Simulation summary

DD-PBE0 predicts that amorphous indium gallium oxide (1:2 In:Ga) with one O replaced by F (O site with nearest neighbors before doping at 1.90, 1.90, 1.97 Å (Ga) and 2.54 Å (In), EC − EF = 0, energies referred to ½F2 and ½O2) (remark: a learned potential made the glass; not checked against measurements; one site in one model) has an E_f (q = +1) of 0.49 eV. HSE06 hybrid DFT gives fluorine interstitial defect in amorphous In-Ga-Zn oxide of metal composition In:Ga:Zn = 3:2:1 (site where it relaxes to a fluoride ion in charge state -1, F coordinated to two In atoms at 2.15 and 2.27 Å, EF at the CBM, relative to ½F2) (remark: a learned potential made the glass; not checked against measurements; one site in one model) an E_f (q = -1) of -3.09 eV. HISS gives interstitial O near the a-SiO2/a-InGaZnO4 interface (2.9 Å into the amorphous InGaZnO4 from interface 2, bonded to 2 O + 1 Zn at charge +2, bonded to 1 In + 1 Si + 2 Zn at charge -2, Fermi level at the VBM of amorphous InGaZnO4, against O2 molecules) (remark: one site in one model; not checked against measurements) an E_f (q = +2) of -1.94 eV and an E_f (q = 0) of 0.77 eV. HSE06 (relaxed in HSE06) predicts that the F_O defect in amorphous InGaZnO4 (Fermi level at the conduction band edge, reference states ½F2 and ½O2, oxygen site with original nearest neighbors Ga (1.83 Å) and Zn (1.93, 1.96 Å)) (remark: a learned potential made the glass; not checked against measurements; one site in one model; the ion has left its site, so it's more like an interstitial near a neutral vacancy) has an E_f (q = -1) of 0.62 eV. r2SCAN+rVV10//rev-vdW-DF2 gives Al(Me-amd)(CH3) adsorbed on Al/Rh-terminated RhAl(110) (Me-amd: N,N'-dimethylacetamidinate) (remark: the same calculation in rev-vdW-DF2 missed its lab check) a formation energy referenced to solid Al and gas-phase CH4, NH3 and H2 of 2.55 eV. rev-vdW-DF2 predicts that CH2C(O)NC adsorbed on Ru(10-15) (remark: this method missed its lab check) has a ΔEf [CH4(g)/NH3(g)/H2O(g)/H2(g) reference] of 2.92 eV. r2SCAN+rVV10//rev-vdW-DF2 predicts that Sc(CH3CH(CH2)CH3)Cl2 adsorbed on Al/Sc-terminated Al3Sc(111) (remark: the same calculation in rev-vdW-DF2 missed its lab check) has a formation energy referenced to solid Sc and gas-phase CH4, HCl and H2 of -3.00 eV. HSE06 hybrid DFT gives F on O's site in amorphous In-Zn oxide (In:Zn = 2:1) (at an O site originally bonded to In at 2.04 Å, In at 2.05 Å, In at 2.11 Å, Fermi level at the conduction band minimum, against ½F2 and ½O2) (remark: a learned potential made the glass; not checked against measurements; one site in one model) an E_f (q = +1) of -1.49 eV.